crystal	symmetry	system	functional	remark	result
ZrN	#225	vacancy-mediated Ru diffusion, substitutional on the Zr site, paired with V_Zr	HSE06 on r²SCAN geometries	not checked against measurements; a lower path may be missing; a hybrid on so coarse a k-mesh is unreliable in a metal; activation energies built on it missed their lab check	migration energy for three-dimensional diffusion 3.01 eV; E_saddle,max (solute hops) − E_min (solute–vacancy pair) 3.01 eV
diffusion of the Al vacancy along the Σ11 (113)[1-10] symmetric tilt grain boundary in L12 Al3Sc	-	-	RPBE	not checked against measurements	migration energy barrier in the [1-10] direction 0.65 eV; migration energy barrier in the [33-2] direction 1.03 eV; lowest-direction migration energy relative to bulk -0.26 eV; migration barrier in the easiest direction minus the bulk's, plus the segregation energy -0.21 eV
the Al vacancy on Ca-terminated C15 Al2Ca(311)	-	ideal cut, lowest-energy termination	DFT-r2SCAN	this method missed its lab check on pure metals' adatoms; this ideal face wouldn't be stable in equilibrium	activation energy for migration along [0-11] 1.10 eV; Arrhenius activation energy for diffusion (formation + migration) in direction [0-11], stoichiometric material at 300 °C 1.36 eV
baddeleyite-type HfO₂	-	Cᵢ migration, path: the lowest for long-range travel within one plane, charge -2	DFT-r2SCAN	not checked against measurements	activation energy for migration 2.10 eV